We ran r²SCAN+rVV10 on a neutral Sb atom on N's site in clean AlN(11-20) (1.07 nm² cell) (remark: includes a rearrangement of the surface; charges from the smooth valence density) and found that its Bader charge of the Sb atom (in the top atomic layer) is -1.75 e, its Bader charge of the Sb atom (in the second atomic layer) is -1.99 e, its Bader charge of the Sb atom (in the third atomic layer) is -2.09 e and its Bader charge of the Sb atom (in the fourth atomic layer) is -2.07 e.